## Cd2MgTe2S [No. 44]
r²SCAN results
energy of mixing ΔE_mix (reference states: MgCd2S3 and MgCd2Te3, both in space group Imm2): 9.612 meV atom⁻¹